Formula  Space group  Functional  Bulk modulus B [GPa]
gamma-molybdenum monocarbide  -  DFT (r2SCAN)  364
VNiB  Pnma  DFT (r2SCAN)  280
Re3Co  Pm-3n  DFT (PBEsol)  364
SrNi4B4  P4_2/n  DFT (r2SCAN)  179
Co4Sn  I4/m  DFT (r2SCAN)  159
CaCoO2  P6_3mc  r2SCAN+U  115
A15 Mo3Si  Pm-3n  DFT (r2SCAN)  265
ZnBeSe2  I-42d  DFT (r2SCAN)  72